Calculated properties

PBEsol on HSE06 geometries run on 4H-SiC, O interstitial adjacent to an O interstitial (O_i–O_i), 4H polytype, charge -1, spin 1/2, about C1 symmetry, nucleus: C with 4 Si at 1.86 to 1.90 Å, 2.92 Å from the atom with the most spin (remark: this charge is never the stable one) finished: ¹³C Fermi contact term a = 7.98 MHz, axial component b of the carbon-13 hyperfine tensor (A∥ = a + 2b) = 3.46 MHz, net unpaired spin inside the atomic Voronoi polyhedron = 0.031 electrons
DD-PBE0 on HSE06 geometries run on cubic diamond (C), As at a substitutional site (As_C), charge 0, spin 1/2, about C3v symmetry, nucleus: C with 4 C at 1.54 to 1.56 Å, 2.93 Å from the atom with the most spin, mean of 3 alike (remark: the cell is far too small for this state) finished: ¹³C Fermi contact term a = 26.7 MHz, axial component b of the carbon-13 hyperfine tensor (A∥ = a + 2b) = 0.17 MHz, net unpaired spin inside the atomic Voronoi polyhedron = 0.008 electrons